Task: estimate the r2SCAN+rVV10 result for the reaction As-Se + HF → As-F + H-Se of one molecule with one As-Se bond in As2Se3 in the amorphous state (at one 2.43 Å bond picked for a low product, with the attacked As bonded to 3 Se, and the leaving Se to 2 As at an angle of 88° to the bond, at the transition state) (remark: a learned potential made the glass; other bonds change too; the highest of 3 saddles).
Answer: partial-Hessian imaginary frequency (remaining host atoms fixed) 305 cm^-1, As(attacked)–Se(leaving) distance 2.65 Å, distance from the molecule-derived F to the attacked As site 3.31 Å, F–H distance (F from the molecule, H the transferred atom) 1.63 Å and interatomic distance between the departing Se and the migrating H 1.52 Å

Task: estimate the r2SCAN+rVV10 result for the reaction Ca-O + NH3 → Ca-NH2 + H-O of one molecule with one Ca-O bond in amorphous CaMgSi2O6 (at one 2.41 Å bond picked as typical, with the attacked Ca bonded to 7 O, and the leaving O to 1 Si and 3 Ca at angles of 98°, 101° and 161° to the bond, at the transition state) (remark: a learned potential made the glass; other bonds change too; the attacked bond doesn't fully break).
Answer: partial-Hessian imaginary frequency (remaining host atoms fixed) 61 cm^-1, Ca(attacked)–O(leaving) distance 3.05 Å, distance from the molecule-derived N to the attacked Ca site 2.37 Å, N–H distance (N from the molecule, H the transferred atom) 2.87 Å and interatomic distance between the departing O and the migrating H 0.96 Å

Q: What does r2SCAN+rVV10 give for the reaction Si-Si + H2S → Si-SH + H-Si of one molecule with one Si-Si bond in H12Si108 model of a-Si:H with 10% H (at one 2.45 Å bond picked for a low product, with the attacked Si bonded to 1 H and 3 Si, and the leaving Si to 4 Si at angles of 109°, 119° and 122° to the bond, at the transition state) (remark: a learned potential made the glass; other bonds change too)?
A: The partial-Hessian imaginary frequency (remaining host atoms fixed) is 1088 cm^-1, the d(Si_attacked–Si_leaving) is 2.63 Å, the distance from the molecule-derived S to the attacked Si site is 2.50 Å, the S–H distance (S from the molecule, H the transferred atom) is 1.70 Å and the interatomic distance between the departing Si and the migrating H is 2.04 Å.

Q: What does r2SCAN+rVV10 give for the reaction Zr-O + NH3 → Zr-NH2 + H-O of one molecule with one Zr-O bond in ZrSiO4 in the amorphous state (at one 2.19 Å bond picked as typical, with the attacked Zr bonded to 7 O, and the leaving O to 1 Si and 2 Zr at angles of 102° and 105° to the bond, at the transition state) (remark: a learned potential made the glass; other bonds change too; leaves out any barrier to the bond's final parting)?
A: The partial-Hessian imaginary frequency (remaining host atoms fixed) is 654 cm^-1, the Zr(attacked)–O(leaving) distance is 2.42 Å, the distance from the molecule-derived N to the attacked Zr site is 2.39 Å, the N–H distance (N from the molecule, H the transferred atom) is 1.48 Å and the interatomic distance between the departing O and the migrating H is 1.09 Å.